DFT results

According to r2SCAN0, celestine (SrSO4) (space group Pnma) has a calculated maximum bandgap in the neighbourhood of the Fermi energy of 9.463 eV and a calculated electronic gap between occupied and empty levels of 9.463 eV.

At the optPBE-vdW level, a neutral hydrogen interstitial defect in Zr₅Ge₃ (space group Fmmm) (32-atom cell) shows an electronic density of states near the Fermi level (within about 0.4 eV) of 0.882 states/eV per atom.

According to HSEsol, NaLiTiF₆ (space group P312) (remark: doubtful) has a directionally averaged hole effective mass (harmonic mean) of 2.346 mₑ.

At the r2SCAN level, Sc₆Fe₃Zn₃B₂C (space group C2/m) shows a magnetization M of 0.1 Bohr magnetons per atom.

At the AM05 level, Mg₃Zn₂CdS₃Se₃ (space group Cm) (remark: doubtful: it includes the strain energy of another functional's geometry) shows a formation energy from the elements of -0.9 eV/atom.

At the HSE06 level, a (1 0 0)-oriented GdCuS₂ surface (space group P2₁/c) (12.5 Å film) shows an E_vac − E_CBM of 3.1 eV.

According to r2SCAN, the (10-10) surface of Au5CuSn6 (space group P-31m) (12.9 Å film) has an electron work function of 4.5 eV.

According to r2SCAN+rVV10, a lead-on-titanium substitution in TiAu₄ (space group C2/m) (1 in 6) has an electronic density of states near the Fermi level (within about 0.4 eV) of 0.482 states/eV per atom.

According to OFR2, Zr₂Fe₂Cu (space group C2/c) has an electronic density of states near the Fermi level (within about 0.4 eV) of 1.098 states/eV per atom.

At the PET-OMat-S (machine-learned potential) level, Ta₂Rh₃ (space group Fdd2) shows a bulk modulus of 231 GPa.

According to HSE06, CuIrS₂ (space group P2₁/m) has a calculated energy gap of 1.9 eV.

At the r2SCAN level, a neutral vacant copper site in Pt₅Cu (space group P4/mmm) (24-atom cell) shows an average nearest-neighbor outward relaxation at the defect site of -0.028 Å and a maximum host-atom displacement of 0.043 Å.

At the r2SCAN level, a molybdenum-on-manganese substitution in Mn₂Ni₅Si (space group Pbam) (1 in 8) shows a lattice parameter along the a axis of 4.989 Å, a unit cell dimension b of 9.871 Å, a c of 3.711 Å, a mean dopant–neighbour distance over the 12 closest atoms of 2.548 Å and a change in cell volume per atom of 1.103 %.

According to PBE0, a neutral vacant potassium site in CsKCdSn (space group Amm2) (32-atom cell) has a total spin magnetic moment of the cell of 1 μ_B and a largest local spin magnetic moment μ_spin of 0.130 μ_B.

At the LDA level, a (1 0 1)-oriented Ti₄GeSi surface (space group P4/mcc) (5.8 Å film) shows an electron work function of 3.7 eV.

At the PBEsol level, a (1 0 1)-oriented Ti₅Sb₃ surface (space group I4/mcm) (9.6 Å film) shows an electron work function of 4.1 eV.

At the PET-OMAD-S (machine-learned potential) level, a (112̄0)-oriented MgSc₂Au₄In surface (space group R3̄m) (4.7 Å film) shows a γ_surf of 1.1 J/m2.

According to PET-OMat-S (machine-learned potential), Al substituting for Co in CoNiB (space group Fdd2) (1 in 8) has a substitutional energy of -0.1 eV.

At the PBEsol level, a (1 0 0)-oriented In₈Sn₃ surface (space group C2/m) (10.2 Å film) shows a γ_surf of 0.5 J/m2.

At the r2SCAN level, Ba₄Zn₆TlGaSn₈ (space group I4̄2m) shows a ρ of 6.762 g/cc, a ⟨d_NN⟩ of 2.931 Å, a lattice parameter along the a axis of 6.882 Å, a c of 22.46 Å, a Ga–neighbour distance averaged over the 4 closest atoms of 2.761 Å and a Tl–neighbour distance averaged over the 4 closest atoms of 2.963 Å.

At the vdW-DF-cx level, RuCo₂CuAl₄ (space group P4/mmm) shows an electronic density of states near the Fermi level (within about 0.4 eV) of 0.367 states/eV per atom.

According to r2SCAN, a neutral vacant indium site in Ti₃Ir₄In (space group P4/mmm) (32-atom cell) has an electronic density of states near the Fermi level (within about 0.4 eV) of 0.544 states/eV per atom.

At the r2SCAN+D3(BJ) level, a gadolinium-on-tantalum substitution (site 2 of 2) in 4Hb-TaS₂ (6.25% Gd) shows a largest local spin magnetic moment μ_spin of 6.788 μ_B.

At the PBEsol level, a vanadium-on-chromium substitution in Ta₂CrFe₃ (space group R3̄m) (1 in 4) shows a lattice parameter along the a axis of 4.819 Å, a c of 11.33 Å, a mean dopant–neighbour distance over the 6 closest atoms of 2.357 Å and a change in cell volume per atom of 0.672 %.